Relaxed structures from a DFT study of K on Ga's site in Ga2O3 (C2/m); on the Ga site with 4 O at a mean 1.84 Å

They can include metastable forms, forms that only their symmetry keeps from distorting, and reference structures, such as a clean host or a free molecule. Many lattices were held, and may come from another functional. Learned potentials proposed many of the starting structures, and made any amorphous part.

A supercell with the defect (67 Ga, 1 K and 102 O atoms, charge +2, net moment 2 μB), relaxed in HSE06:
170
Lattice="-3.3507 -4.5598 -11.2842 -1.3888 -12.1593 5.641 -10.8679 6.0797 -5.6454" pbc="T T T"
Ga -13.484 1.508 -15.266
O -13.047 -4.547 -13.481
O -13.042 -1.552 -13.48
O -13.025 1.508 -13.489
K -10.215 -2.828 -13.044
Ga -10.227 0.202 -12.994
O -8.844 -1.009 -12.766
O -9.081 -4.815 -12.474
Ga -13.521 -3.047 -12.362
Ga -13.411 -6.081 -12.331
Ga -13.397 -0.006 -12.335
O -11.501 -0.015 -11.668
O -11.533 -6.085 -11.638
O -5.328 -4.552 -11.629
O -11.761 -3.065 -11.409
O -13.562 -7.591 -10.931
O -7.376 -6.109 -10.897
O -13.597 -4.571 -10.897
O -7.406 -3.038 -10.915
O -13.581 -1.499 -10.899
Ga -11.697 -10.61 -10.259
Ga -11.677 -7.612 -10.247
Ga -5.508 -6.109 -10.209
Ga -5.495 -3.057 -10.192
Ga -11.682 1.552 -10.239
Ga -11.725 -4.625 -10.148
O -9.743 -4.576 -10.104
Ga -11.716 -1.463 -10.14
O -9.767 -1.54 -10.068
O -9.767 -7.604 -9.925
O -3.606 -6.093 -9.897
O -9.773 1.514 -9.948
Ga -8.756 -6.099 -9.653
Ga -8.783 -3.046 -9.659
Ga -8.785 -0.01 -9.682
Ga -8.78 -9.13 -9.624
O -12.048 -12.157 -9.12
O -12.052 -9.102 -9.089
O -5.881 -7.617 -9.076
O -5.865 -4.573 -9.071
O -5.863 -1.526 -9.083
O -12.018 0.038 -9.06
O -12.025 3.053 -9.08
O -12.022 -6.107 -9.047
O -12.016 -3.048 -9.041
O -8.377 -12.149 -7.863
O -8.312 -9.11 -7.855
O -8.33 -6.06 -7.879
O -8.359 -3.051 -7.89
O -8.354 -0.029 -7.904
Ga -5.463 -10.646 -7.313
Ga -11.599 -9.017 -7.317
Ga -5.456 -7.586 -7.306
Ga -11.574 -6.05 -7.266
Ga -5.417 -4.569 -7.296
Ga -11.58 -3.03 -7.257
Ga -5.397 -1.533 -7.32
Ga -11.572 0.019 -7.277
Ga -11.568 3.046 -7.307
O -4.436 -12.138 -7.016
O -10.586 -10.499 -7.028
O -4.498 -9.12 -7.008
O -10.57 -7.548 -7.015
O -4.434 -6.091 -7.013
O -10.572 -4.54 -7.047
O -4.428 -3.053 -7.012
O -10.593 -1.512 -7.049
O -10.577 1.529 -7.027
O -10.575 4.56 -7.03
Ga -8.674 1.511 -6.775
Ga -8.69 -10.597 -6.658
Ga -8.664 -7.582 -6.714
Ga -8.664 -4.561 -6.702
Ga -2.529 -3.043 -6.69
Ga -8.691 -1.536 -6.738
Ga -8.515 -13.708 -6.609
O -6.784 1.503 -6.093
O -6.71 -13.682 -6.002
O -6.784 -10.638 -6.02
O -12.919 -9.089 -6.006
O -6.787 -7.582 -6.017
O -12.917 -6.06 -5.989
O -6.774 -4.555 -6.021
O -6.769 -1.547 -6.05
O -8.83 -9.104 -5.289
O -8.834 -6.066 -5.305
O -2.691 -4.561 -5.277
O -8.826 -3.037 -5.303
O -2.721 -1.497 -5.26
O -8.85 -0.041 -5.347
O -8.844 3.056 -5.345
O -8.761 -12.125 -5.246
Ga -6.93 -0.094 -4.754
Ga -6.915 -12.14 -4.572
Ga -6.943 -9.108 -4.614
Ga -13.087 -7.581 -4.579
Ga -6.947 -6.077 -4.613
Ga -6.943 -3.071 -4.606
O -4.989 -15.207 -4.256
O -5.019 -12.164 -4.253
O -5.036 -9.105 -4.269
O -11.171 -7.586 -4.285
O -5.037 -6.063 -4.27
O -11.16 -4.549 -4.284
O -5.036 -3.036 -4.271
O -11.154 -1.522 -4.27
O -11.138 1.506 -4.261
O -5.101 0.014 -4.157
Ga -4.014 -13.678 -3.973
Ga -4.069 -10.629 -3.954
Ga -10.19 -9.112 -4.017
Ga -4.065 -7.583 -3.962
Ga -10.171 -6.072 -4.006
Ga -4.034 -4.552 -3.979
Ga -10.159 -3.039 -3.992
Ga -4.057 -1.516 -3.97
Ga -10.146 -0.012 -3.988
Ga -10.138 3.022 -3.99
O -7.641 1.501 -3.834
O -7.286 -7.594 -3.462
O -7.283 -1.515 -3.453
O -7.247 -10.62 -3.446
O -7.3 -4.57 -3.446
O -9.718 -9.116 -2.251
O -3.579 -13.673 -2.193
O -3.594 -10.635 -2.186
O -3.573 -7.6 -2.198
O -9.705 -6.072 -2.235
O -3.57 -4.565 -2.206
O -9.689 -3.026 -2.218
O -3.568 -1.533 -2.203
O -3.649 1.496 -2.173
Ga -6.791 -10.64 -1.69
Ga -6.808 -7.609 -1.708
Ga -6.82 -4.608 -1.679
Ga -6.896 -1.639 -1.675
O -5.835 -9.117 -1.351
O -5.825 -6.105 -1.376
O -11.929 -4.555 -1.381
O -5.837 -3.096 -1.386
O -5.841 -12.164 -1.324
Ga -10.069 -7.589 -1.107
Ga -10.032 -4.556 -1.068
Ga -3.926 -12.159 -1.032
Ga -3.929 -9.113 -1.034
Ga -3.921 -6.079 -1.045
Ga -3.919 -3.061 -1.038
Ga -3.792 -0.043 -1.005
O -8.158 -7.589 -0.419
O -8.158 -4.565 -0.377
O -2.02 -3.054 -0.356
O -2.05 -9.117 -0.334
O -2.041 -6.089 -0.347
O -10.209 -6.08 0.336
O -4.108 -10.635 0.387
O -4.111 -7.614 0.376
O -4.091 -4.57 0.363
Ga -8.329 -9.039 0.872
Ga -2.211 -10.631 1.069
Ga -2.207 -7.602 1.064
Ga -2.191 -4.57 1.051
O -6.485 -9.159 1.394
O -6.444 -6.081 1.37
Ga -5.488 -7.619 1.617
Ga -5.431 -10.646 1.675
O -2.558 -12.141 2.224
O -2.562 -9.114 2.229
O -2.563 -6.089 2.205
Ga -2.045 -12.148 3.977
Ga -2.025 -9.115 3.976
